Computed values

When substitutional Mg at the Ni site of the Σ5 (310)[001] symmetric tilt grain boundary in CsCl-type NiAl (solute on the roomiest Ni site, 0.78 nm² of boundary per solute atom) is calculated with DFT (r2SCAN) (remark: not checked against measurements), the segregation energy from substitutional solution in the NiAl bulk (negative when the solute is bound) is -1.05 eV.